Simulation summary

Task: estimate the r2SCAN+rVV10 result for a Ga atom (in C2H6Ga; bonded to 2 C, and to 3 Co of the surface) of the adsorbed product of the step GaMe3 → GaMe2* + Me* on uncovered (0001) face of cobalt (coverage = 1.19/nm2) (remark: the product may have lower forms).
Answer: Ga–C bond length 1.98 Å, min. Ga-Co bond length (to surface) 2.48 Å, longest Ga–Co(surf) bond length 2.79 Å and vertical offset Δz from the highest non-H atom of the pre-adsorption surface 2.1 Å